Calculated properties

Crystal; Space group; Method; Result
rhombohedral Ag₄CuS₂; R3̄m; DFT (r2SCAN); volume 18.3 Å³ per atom
tetragonal Ag₂InRh; P4/mmm; DFT (r2SCAN); "field gradient Vzz (Ag) 7.91 ×10²¹ V/m²; field gradient's asymmetry (Ag) 0.49; field gradient Vzz (Rh) -5.09 ×10²¹ V/m²; field gradient's asymmetry (Rh) 0.00; field gradient Vzz (In) 10.0 ×10²¹ V/m²; field gradient's asymmetry (In) 0.00"